Crystal  System  Method  Remark  Result
NMe3 adsorbed on bare θ-TaN(0001), ending in Ta  coverage 1.12 per nm², intact  vdW-DF2  the surface is metastable, as it has a lower form  length of the shortest adsorbate-to-surface N-Ta bond 2.60 Å
a free-standing (101) film of 6 cation layers cut from rutile (P42/mnm) TiO2  2×1 cell, with 5 H2O taken up on each face per 50 Å² cell  one-shot HSE06 on r²SCAN+rVV10 orbitals and geometries  not checked against measurements; some molecules are loosely bound and turn easily; sensitive to the arrangement of H; the k-mesh can miss a band edge  depth of the valence band maximum below the higher of the two surface vacuum levels 6.91 eV; ionization energy (IE) on the side with the lower vacuum energy 6.64 eV
the gas-phase reaction MoOCl3 + H2 → Mo(O)HCl2 + HCl  -  ωB97M(2)//PBE0-D3(BJ)  not checked against measurements  ΔH_298K for the reaction 81.0 kJ mol⁻¹
bond-breaking step that turns adsorbed SiH3I into adsorbed SiH2I plus hydrogen adatom on Ni/Si-terminated NiSi(111)  -  RPBE//rev-vdW-DF2  not checked against measurements  reaction energy E_rxn, non-interacting separate adsorbates -1.20 eV
amorphous Si3N4 with 4.3 NH2 and 4.3 NH per nm²  bis(ethylbenzene)molybdenum adsorbed on a full inhibitor layer of acetylacetone (enol) (bound by Hacac + NH2* → C5H7O2* + NH3; 3.4 per nm²), 1.16 nm² cell  HSE06-D3(BJ)//r²SCAN+rVV10  not checked against measurements; one patch of a glass that a learned potential made; the slab has a lower form  molecular ΔE_ads (negative for binding) -0.83 eV
SiHCl3 on 1 ML CH3-capped Si(111) (one CH3 atop each top Si)  undissociated, 0.87 molecules/nm²  rev-vdW-DF2//r²SCAN+rVV10  not checked against measurements  energy of adsorption, negative when adsorption is favorable -0.28 eV
perovskite SrTiO3 with 4 Ba for Sr in 8 formula units  one quasi-random cell, (001) film clamped to the lattice of SrRuO3, space group P42mc  r²SCAN+rVV10  not checked against measurements; for one orientation of the dopants  strain energy relative to the unstrained cell 5.2 meV per formula unit; avg. in-plane stress (tensile +, compressive −) -1.8 GPa; imposed biaxial strain (positive values are tensile) -1.03 %
dried a-SiO2 slab with a free OH coverage of 1.4 nm⁻² and strained Si exposed at the surface  P atom (in C4H10O3P; bonded to 3 O and C) of reacted BuPO3H2 (split into C4H10O3P (on Si) and H (on O)), adsorption density 0.69 nm⁻²  r²SCAN ΔSCF on r²SCAN+rVV10 geometries  its lab check passed, but had no case like this; one small patch, and a learned potential made the glass; the surface is metastable, as it has a lower form; other products may be lower  P 2p3/2 core ionization energy (relative to the vacuum level of the surface with no adsorbate, calibrated using one experimental peak) 139.65 eV
hydroxylated (-111) surface of monoclinic ZrO2, with 4.5 bridging OH groups per nm²  reaction [C4H8O]H* + Hf(NMe2)4 → [C4H8O]Hf(NMe2)3* + HNMe2 (Hf(NMe2)4 = tetrakis(dimethylamido)hafnium) at a full inhibitor layer of butanal (bound by butanal + H* → C4H9O*; 3.0 per nm²), 1.33 nm² surface unit cell, gas-phase pressure of 10 Pa  transition-state theory on HSE06-D3(BJ)//r²SCAN+rVV10  not checked against measurements; from a constrained structure, not a true saddle; the top may be a constrained point on the way into the layer; with estimated vibrations  activation energy for reaction out of the adsorbed state from the Arrhenius equation at 250 °C 0.78 eV; log10 of the first-order rate constant for reaction of the adsorbed species, in s⁻¹, at 250 °C 0.2; log10 of the reverse rate constant in s⁻¹ at 250 °C 3.9; log10 of the reactive sticking coefficient at 250 °C -11.7
rearranged form of bare β-Ga2O3(010), after adsorbing 20.4 H per nm²  reaction 1/2 H2(g) → H(surface), 1.37 nm² cell  rev-vdW-DF2//r²SCAN+rVV10  not checked against measurements; a rebuilt layer, which a real surface needn't reach  mean energy of reaction for building up this coverage from zero -0.19 eV; avg. reaction energy, initial coverage 14.6 nm⁻², final coverage as stated 0.21 eV
Ru-decorated Σ5 (310)[001] symmetric tilt GB in face-centred cubic Rh  dopant on Rh site, 1.09 dopant atoms/nm²  LAK + Landauer transport  the same calculation in r2SCAN missed its lab check on pure metals' clean boundaries; may not be converged  solute-induced increase in specific grain boundary resistance 0.012 fΩ m²; AR 0.515 fΩ m²; mean electron reflectivity 55.0 %; Landauer–Büttiker conductance per unit area 1.070 ×10¹⁵ S/m²
S on the Al site at the (101)[010] symmetric tilt grain boundary of θ-CuAl2  4.34 solutes per nm² of boundary  PBEsol + Landauer transport  the same calculation in r2SCAN missed its lab check on pure metals' clean boundaries; a lower structure of the clean boundary exists; may not be converged  solute-induced increase in specific grain boundary resistance 0.661 fΩ m²; AR 1.30 fΩ m²; mean electron reflectivity 56.8 %; Landauer–Büttiker conductance per unit area 0.4371 ×10¹⁵ S/m²